Simulation summary

| Crystal | System | Theory | Effective coordination number around Sn | d_mean(Sn), bond length [Å] | Effective coordination number around Hf | d_mean(Hf), bond length [Å] | Effective coordination number around O | d_mean(O), bond length [Å] |
|---|---|---|---|---|---|---|---|---|
| non-polar orthorhombic HfO2 (space group Pbcn) doped with 6.25 cat.% Sn | in-plane lattice fixed to the polar phase's (111) plane at +2% biaxial strain, most stable orientation of this phase, one Hf30Sn2O64 special quasirandom structure | r²SCAN+rVV10 | 5.9 | 2.063 | 5.8 | 2.085 | 2.9 | 2.084 |